Calculated properties

monoclinic SnMnO<sub>4</sub> (P2<sub>1</sub>/c) | r2SCAN meta-GGA | volume per atom: 10.6 A^3/atom
tetragonal LaCdIn<sub>2</sub>Al<sub>4</sub> (P4/mmm) | DFT-LDA | volume per atom: 21.9 A^3/atom
TiWCo9Cu (R3m) | r2SCAN meta-GGA (remark: doubtful) | volume per atom: 11.3 A^3/atom
trigonal Ga<sub>3</sub>Al<sub>3</sub>As<sub>2</sub>Sb<sub>4</sub> (P3m1), (10-10) plane strained biaxially by -0.8% | optPBE-vdW | volume per atom: 28.1 A^3/atom
rhombohedral Ga<sub>5</sub>N<sub>2</sub>PAs<sub>2</sub> (R3m) | DFT (PBEsol) | volume per atom: 17.4 A^3/atom
tetragonal Ti<sub>2</sub>Rh<sub>2</sub>Co<sub>2</sub>ZnAl (P-4m2) | r²SCAN+rVV10 | volume per atom: 12.9 A^3/atom
CuAgN2C2O2 (P-1), P-1 order with 100% unlike pairs | r²SCAN+D3(BJ) | volume per atom: 13.6 A^3/atom
TiPtSi (Pnma) | PET-OMat-S (machine-learned potential) | volume per atom: 15.0 A^3/atom